First-principles data

[r2SCAN] GaTaO4 (P21212): density = 8.11 g/cm³, energy above competing phases = 49 meV/atom, cohesive energy = 6.33 eV/atom